compound & symmetry & case & theory & remark & result \\
\hline
Hf2ZrSiO8 & Cmm2, #35 & keeping the Hf2TiSiO8 lattice & mBJ & - & hole mass (harmonic mean over directions) 2.507 m_e \\
wurtzite-derived BeSiN2 & - & -1% biaxial strain parallel to (010) & TASK & - & hole mass (harmonic mean over directions) 0.854 m_e \\
ScInS2 & P63/mmc & -1% biaxial strain in the (10-10) plane & r²SCAN & - & hole mass (harmonic mean over directions) 0.288 m_e; energy relative to the unstrained cell 1.633 meV/atom; mean in-plane stress, positive in tension -1.178 GPa \\
C5H9Br4Hg2NO2 & P1, #1 & keeping the C5H9Cl4Hg2NO2 lattice & rVV10 & - & hole mass (harmonic mean over directions) 1.205 m_e \\
Al2PAs & Pmn21, #31 & - & OFR2 & - & hole mass (harmonic mean over directions) 0.396 m_e \\
CsZn2I5 & C2, #5 & - & SCAN & doubtful & hole mass (harmonic mean over directions) 1.239 m_e \\
AgAuZnSiS4 & I-4, #82 & - & GGA-PBEsol & doubtful & hole mass (harmonic mean over directions) 0.351 m_e \\
BiSeI & P21/m, #11 & +1% biaxial strain parallel to (100) & r2SCAN+D3(BJ) & - & hole mass (harmonic mean over directions) 3.177 m_e; energy relative to the unstrained cell 0.851 meV/atom; mean in-plane stress, positive in tension 0.381 GPa \\